Formula & Symmetry & System & Method & Remark & Result \\
\hline
Bi₃O₁₆SbV₄ & P2 & (100) in-plane biaxial strain of -0.8% & PET-OMat-S (machine-learned potential) & - & E_strain 0.587 meV/atom; average in-plane stress (tensile positive) -0.865 GPa \\
C4H4GaI3N2 & P-1 & -2.4% biaxial strain in the (010) plane & rVV10 & - & E_strain 2.126 meV/atom; average in-plane stress (tensile positive) -0.763 GPa \\
Na2VS2F & C2/m & +3.38% shear strain between [010] and [100] & MACE-MPA-0 (machine-learned potential) & - & E_strain 1.713 meV/atom; shearing stress 0.968 GPa \\
Al₄CoGd₂Si₂ & I4/mmm & shear strain of +3% between the [110] and [001] directions & PET-OMat-S (machine-learned potential) & - & E_strain 2.645 meV/atom; shearing stress 1.566 GPa \\
Au3In2 & P-3m1 & +1.6% biaxial strain in the (10-10) plane, other dimensions held & MACE-MPA-0 (machine-learned potential) & - & E_strain 4.640 meV/atom; average in-plane stress (tensile positive) 1.974 GPa \\
BiS2 & C2/m & -1.6% uniaxial strain along [001] & r²SCAN+D3(BJ) & - & E_strain 0.985 meV/atom; tension-positive uniaxial stress -0.765 GPa \\
hexagonal GeSb₄Te₇ & P-3m1 & shear strain of +4.5% between the [0001] and [1-100] directions & rev-vdW-DF2 & - & E_strain 7.309 meV/atom; shearing stress 1.666 GPa \\
Pb2MgCdSn2Se6 & C2 & -1.5% biaxial strain in the (010) plane, other dimensions held & DFT (r2SCAN) & - & E_strain 5.177 meV/atom; average in-plane stress (tensile positive) -2.068 GPa \\
Cs2KGaF6 & Fm-3m & +2% uniaxial strain along [001] & DFT (r2SCAN) & - & E_strain 0.891 meV/atom; tension-positive uniaxial stress 1.228 GPa \\
Bi₈Te₃ & R-3m & (0001) in-plane biaxial strain of -1.5% & DFT (r2SCAN) & - & E_strain 3.258 meV/atom; average in-plane stress (tensile positive) -0.959 GPa \\
rhombohedral AlLaO₃ & R-3c & (10-10) in-plane biaxial strain of -1% & PET-OMat-S (machine-learned potential) & - & E_strain 2.447 meV/atom; average in-plane stress (tensile positive) -3.799 GPa \\
AgCuHgSnTe₄ & I-4 & (001) in-plane biaxial strain of +2.25% & DFT (r2SCAN) & - & E_strain 7.115 meV/atom; average in-plane stress (tensile positive) 1.627 GPa \\
Al₄BaCaO₈ & Pm & -2.25% equibiaxial strain in (100), other strain components zero & PET-OMat-S (machine-learned potential) & - & E_strain 11.28 meV/atom; average in-plane stress (tensile positive) -7.400 GPa \\
CsSrCO3F & P-6m2 & -2% biaxial strain in the (11-20) plane & DFT (r2SCAN) & - & E_strain 4.865 meV/atom; average in-plane stress (tensile positive) -2.042 GPa \\
Ag₃BGa₂O₁₂Zn₆ & I222 & +2.25% equibiaxial strain in (010), other strain components zero & DFT (r2SCAN) & - & E_strain 11.49 meV/atom; average in-plane stress (tensile positive) 6.724 GPa \\
GePdTi & P-62m & uniaxial strain ε = +2% along [1-100] & PET-OMat-S (machine-learned potential) & - & E_strain 2.404 meV/atom; tension-positive uniaxial stress 2.393 GPa \\
rock-salt AlN & - & uniaxial strain ε = +1.5% along [001] & CHGNet 0.3.0+D3(BJ) (machine-learned potential) & - & E_strain 1.665 meV/atom; tension-positive uniaxial stress 4.018 GPa \\
AlAs₆BGa₄ & P3m1 & (11-20) in-plane biaxial strain of +2% & DFT (r2SCAN) & - & E_strain 8.878 meV/atom; average in-plane stress (tensile positive) 3.240 GPa \\
AgC₂N₃ & Pnma & (001) in-plane biaxial strain of -3% & SevenNet-l3i5 (machine-learned potential) & doubtful: it relaxed to a cell whose proportions differ from the given one's by over 8% & E_strain 1.603 meV/atom; average in-plane stress (tensile positive) -0.483 GPa \\
PtO2 & Pa-3 & -2.4% biaxial strain in the (111) plane & DFT (r2SCAN) & - & E_strain 22.82 meV/atom; average in-plane stress (tensile positive) -15.58 GPa \\
RbSe₂Yb & R-3m & (0001) in-plane biaxial strain of +0.5% & DFT (r2SCAN) & 4f levels left out & E_strain 0.398 meV/atom; average in-plane stress (tensile positive) 0.436 GPa \\
SrCaMg2Zn2Ge4 & C222 & -1% uniaxial strain along [001] & DFT (PBEsol) & - & E_strain 0.509 meV/atom; tension-positive uniaxial stress -0.628 GPa \\
AgAu₃Pd₂₀ & I4/mmm & uniaxial strain ε = +2.4% along [110] & PET-OMat-S (machine-learned potential) & - & E_strain 1.464 meV/atom; tension-positive uniaxial stress 1.250 GPa \\
Fe₂Ni₂PdPt₂ & C2/m & +1% [001] uniaxial strain, lateral dimensions fixed & PET-OMat-S (machine-learned potential) & - & E_strain 1.180 meV/atom; tension-positive uniaxial stress 2.743 GPa \\